Computed values

| Compound | Symmetry | Case | Method | Remark | CBM effective mass [m_e] |
|---|---|---|---|---|---|
| MgO | Fm-3m | - | rev-vdW-DF2 | - | 0.35 |
| BaSrGeAs2 | P21 | biaxially strained by -0.75% in the (001) plane | GGA-PBEsol | - | 0.44 |
| Cs4In4As3P | P1 | - | DFT-LDA | - | 0.23 |
| C4H12CuN2O4 | P21/c | under 0.5 GPa | r²SCAN+D3(BJ) | doubtful: two programs disagree under rVV10 | 4.61 |